First-principles data

compound & space group & system & functional & remark & electron effective mass [electron masses] & measured \\
\hline
In2Ga3P2As3 & Cm & - & LAK & - & 0.09 & - \\
ordered Sc$_{0.6}$In$_{0.4}$N & C2/m & - & DFT (PBEsol) & - & 0.47 & - \\
CdHgZnS$_{3}$ (cadmium mercury zinc sulfide) & P3m1 & - & DFT-LDA & doubtful: the gap is so narrow that the bands may be inverted & 0.04 & - \\
InS (indium sulfide) & P6$_{3}$/mmc & 2D form, 3 layers thick & DFT-LDA & - & 0.19 & - \\
ordered Bi$_{2}$Se$_{0.5}$S$_{2}$Te$_{0.5}$ & Cm & - & PBE+D3(BJ) & - & 0.19 & - \\
HfZr$_{2}$Se$_{6}$ (hafnium zirconium selenide) & R$\bar{3}$ & 2D form, 2 layers thick & r2SCAN+D3(BJ) & - & 0.41 & - \\
Hf$_{3}$Zr$_{3}$N$_{6}$S$_{2}$O & Cm & - & DFT (PBEsol) & - & 0.56 & - \\
β-GaSe & - & - & PBE+D3(BJ) & - & 0.11 & electron mass 0.5 m_e (hexagonal, in the basal plane) \\
Mo$_{2}$WO$_{9}$ (molybdenum tungsten oxide) & Cmmm & - & r2SCAN meta-GGA & doubtful: the gap is so narrow that the bands may be inverted & 0.23 & - \\
Li$_{2}$CO$_{3}$ & P2$_{1}$/m & - & DFT (PBEsol) & - & 1.62 & - \\
Sn$_{3}$SSe$_{5}$ & P31m & - & DFT-LDA & - & 0.31 & - \\
GeSiSO$_{3}$ & P1 & - & DFT (PBE) & - & 0.56 & - \\
MgZnAl4O8 & F-43m & - & rSCAN & - & 0.38 & - \\
ScInSi$_{2}$O$_{7}$ & C2 & - & DFT (PBE) & - & 0.53 & - \\
ordered SnS$_{1.4}$Se$_{0.6}$ & Cm & 2D form, 2 layers thick & PBE+D3(BJ) & doubtful & 0.36 & - \\
In$_{5}$GaP$_{3}$As$_{3}$ & P31m & - & r2SCAN meta-GGA & - & 0.05 & - \\